Calculated properties

[HSE06] rutile SnO2 (P42/mnm), Mo on Sn's site, charge 0, spin 1, about C2h symmetry, nucleus: Sn with 6 O at 2.06 to 2.09 Å, 3.72 Å from the atom with the most spin, mean of 4 alike (remark: the isotropic part lacks core polarization): tin-119 hyperfine tensor eigenvalue with the smallest absolute value = -98.4 MHz, A(¹¹⁹Sn) principal value (middle in magnitude) = -98.5 MHz, A(¹¹⁹Sn) principal value (largest in magnitude) = -109 MHz
[HSE06] β-Ga2O3 (C2/m), Be on Ga's site next to Sn on Ga's site, charge +1, spin 1/2, on the Ga site with 4 O at a mean 1.84 Å and the Ga site with 6 O at a mean 2.00 Å, about Cs symmetry, nucleus: Sn with 6 O at 2.02 to 2.09 Å, part of the defect, 3.58 Å from the atom with the most spin (remark: the isotropic part lacks core polarization): tin-119 hyperfine tensor eigenvalue with the smallest absolute value = -0.82 MHz, A(¹¹⁹Sn) principal value (middle in magnitude) = 0.82 MHz, A(¹¹⁹Sn) principal value (largest in magnitude) = 1.05 MHz